{"compound": "baddeleyite-type hafnium oxide", "system": "Ag_i, charge 0, spin 1/2, about C1 symmetry, nucleus: O with 4 Hf at 2.06 to 2.38 Å and 1 Ag at 2.32 Å, 2.32 Å from the atom with the most spin", "method": "PBEsol on HSE06 geometries", "remark": "this charge is never the stable one", "isotropic ¹⁷O hyperfine coupling a [MHz]": -40.8, "axial ¹⁷O hyperfine coupling b (A∥ = a + 2b) [MHz]": -9.16, "quadrupole coupling eQVzz/h of ¹⁷O [MHz]": 1.07, "net spin on the atom (in its Voronoi cell) [electrons]": 0.068}
{"compound": "magnesium oxide (MgO)", "system": "vanadium substituting for Mg, charge +2, spin 1/2, about D4h symmetry, nucleus: O with 6 Mg at 2.06 to 2.12 Å, 4.68 Å from the atom with the most spin, mean of 8 alike", "method": "DD-PBE0 on HSE06 geometries", "isotropic ¹⁷O hyperfine coupling a [MHz]": -0.20, "axial ¹⁷O hyperfine coupling b (A∥ = a + 2b) [MHz]": -0.17, "quadrupole coupling eQVzz/h of ¹⁷O [MHz]": -0.18, "net spin on the atom (in its Voronoi cell) [electrons]": 0.000}
{"compound": "alpha-alumina", "space_group": "R-3c, No. 167", "system": "Ge_Al–C_Al center, charge -1, spin 1/2, about C3 symmetry, nucleus: O with 4 Al at 1.89 to 2.00 Å, 2.67 Å from the atom with the most spin, mean of 3 alike", "method": "PBEsol on HSE06 geometries", "remark": "this charge is never the stable one", "isotropic ¹⁷O hyperfine coupling a [MHz]": -34.4, "axial ¹⁷O hyperfine coupling b (A∥ = a + 2b) [MHz]": -6.28, "quadrupole coupling eQVzz/h of ¹⁷O [MHz]": 1.92, "net spin on the atom (in its Voronoi cell) [electrons]": 0.051}